Computed values

Task: estimate the r²SCAN+rVV10 result for BaPr2Cu2 (Cmmm).
Answer: maximum phonon frequency ω<sub>max</sub> at the Gamma point (no NAC) 157 cm⁻¹, wavenumber of the softest optical phonon 26 cm⁻¹ and vibrational frequency of barium moving in phase with its own copies 45 cm⁻¹

Task: estimate the r2SCAN meta-GGA result for Tb4YN3 (R-3m).
Answer: maximum phonon frequency ω<sub>max</sub> at the Gamma point (no NAC) 497 cm⁻¹, wavenumber of the softest optical phonon 26 cm⁻¹ and vibrational frequency of yttrium moving in phase with its own copies 63 cm⁻¹

Q: What does r²SCAN+rVV10 give for Si<sub>2</sub>OS<sub>3</sub> (R-3, rhombohedral)?
A: The maximum phonon frequency ω<sub>max</sub> at the Gamma point (no NAC) is 1162 cm⁻¹, the position of the strongest Raman peak between 120 and 400 cm⁻¹ is 303 cm⁻¹, the Raman scattering efficiency of the strongest peak in the 120–400 cm⁻¹ range is 593.6 10⁻⁹ per cm and steradian, the fraction of the full spectrum's integrated Raman intensity due to the strongest line from 120 to 400 cm⁻¹ is 52 % and the combined scattering efficiency of all Raman peaks from 120 to 400 cm⁻¹ (longitudinal optical phonons omitted) is 960.1 10⁻⁹ per cm and steradian.

Q: What does r²SCAN+rVV10 give for KOsCl<sub>6</sub> (R-3, rhombohedral)?
A: The maximum phonon frequency ω<sub>max</sub> at the Gamma point (no NAC) is 379 cm⁻¹, the position of the strongest IR band is 317 cm⁻¹, the relative contribution of the strongest band to the total infrared intensity is 54 %, the integrated intensity of the strongest infrared band is 786 km/mol per formula unit and the ΣI_IR/V (all modes) is 7.32 km/mol per Å³.